First-principles data

Ca2Pd4Si3 in Cmce, No. 64 by r2SCAN meta-GGA → unscreened plasma frequency 3.93 eV, Fermi-surface rms average of v_F 4.74 ×10⁵ m/s, figure of merit ρ_0λ 16.5 ×10⁻¹⁶ Ω m², minimum plasma frequency 3.81 eV, largest principal value of ω_p 4.11 eV, ρλ along the most favorable axis 15.2 ×10⁻¹⁶ Ω m²